First-principles data

crystal; space group; functional; result
K2ZrAs2S6; P-3, #147; r2SCAN+rVV10 shifted to the HSE06 gap; "refractive index at long wavelengths 2.49; electronic permittivity 6.21; refractive index at 589 nm 2.81; birefringence at long wavelengths 0.377; birefringence at 589 nm 0.612; onset of direct absorption at 1 per μm 2.68 eV"
PSeCl; C2/m, #12; r2SCAN+rVV10; "energy above hull 54 meV/atom; cohesive energy 2.89 eV/atom; density 3.05 g/cm³"
Zn4B2O7; C2, #5; r2SCAN; energy of formation -1.91 eV per atom
LaAuGe3; I4mm, #107; r2SCAN; resistivity times mean free path along worst axis 37.5 ×10⁻¹⁶ Ω m²
C6H8Li2O10S2; P-1, #2; r2SCAN+rVV10; "nearest neighbours (H–O) 0.97 Å; nearest neighbours (H–C) 1.08 Å; nearest neighbours (C–O) 1.34 Å; nearest neighbours (C–C) 1.38 Å; nearest neighbours (O–S) 1.46 Å; nearest neighbours (Li–O) 1.89 Å"
Ca3SeO6; R-3, #148; r2SCAN; "gap slope with pressure 54.8 meV/GPa; calculated gap slope with log volume -6.41 eV; calculated least direct gap slope with log volume -7.10 eV; hydrostatic bulk modulus 117 GPa"
Mn2PtS6; C2/m, #12; r2SCAN+rVV10; "elastic constant (C44) 33.2 GPa; elastic constant (C55) 36.7 GPa; elastic constant (C66) 28.9 GPa; elastic constant (C15) 21.4 GPa; elastic constant (C25) 10.8 GPa; elastic constant (C35) 31.0 GPa"
Bi2PdO4; I4cm; r2SCAN; "electrons per atom (filled shells, O 2p) 4.8; band centre from the Fermi level (filled shells, O 2p) -4.94 eV"